Task: estimate the r²SCAN+rVV10 result for Mg2Pt4Pd2B(101) surface in #139 (13.9 Å film).
Answer: WF 5.1 eV